DFT results

r2SCAN + SOC + Boltzmann transport with a constant mean free path run on InS2Ta (P63/mmc, hexagonal), r2SCAN-optimized geometry (remark: the same calculation in r2SCAN missed its lab check; without dispersion, so weakly bound layers or chains may lie too far apart; so anisotropic that a polycrystal's value can lie far from the mean) finished: ordinary weak-field Hall coefficient at 295 K (negative if electron-like) (field along a) = 3.80 ×10⁻¹⁰ m³/C, ordinary weak-field Hall coefficient at 295 K (negative if electron-like) (field along c) = -2.54 ×10⁻¹⁰ m³/C, ordinary weak-field Hall coefficient at 295 K (negative if electron-like) (averaged over directions) = 1.69 ×10⁻¹⁰ m³/C
HSE06 on r2SCAN geometries run on a-InGaZnO4 model prepared by cooling at 3 K/ps, Ga atom (bonded to 4 O; 3.82 Å from the defect) at an O vacancy holding one H (charge -1; as H on metal; the missing O was bonded to 1 In, 1 Ga and 1 Zn; nearest metals In at 1.7 Å, Ga at 1.8 Å, Zn at 2.1 Å, Zn at 2.8 Å and Ga at 3.1 Å) (remark: such values missed their lab check; a learned potential made the glass; metals trap two of the electrons, and in HSE06 such forms are almost never as stable as charge +1) finished: quadrupole coupling C_Q of ⁷¹Ga = -18.2 MHz
RPBE//r2SCAN+rVV10 run on Rh(111) with 6.0×10¹⁴ cm⁻² Cl adsorbed on the terrace, etch step *RhCl + *Cl → RhCl2(g) (the Rh is an adatom, and takes Cl from the terrace), surface unit cell of 0.99 nm² (remark: not checked against measurements; another form of the site takes a further ligand with no barrier; its electronic state is in doubt; other bonds change too; r2SCAN+rVV10's magnetism here may be an artefact; the open-shell product is less sure) finished: overall barrier (largest rise from any state to a later one, desorption included) = 2.09 eV
r2SCAN+rVV10 run on otherwise H-covered AlN(0001), reaction GaH(g) + NH2* → NH(GaH2)* (insertion in a surface bond) at a surface Al atom, H on three top atoms in four, a neighbouring Al bears H, 1.00 nm² cell (remark: the surface rearranged as it relaxed) finished: Bader charge of the reacting N atom at the transition state = -1.59 e, Bader charge of the reacting H atom at the transition state = 0.03 e, Bader charge of the reacting Ga atom at the transition state = 0.92 e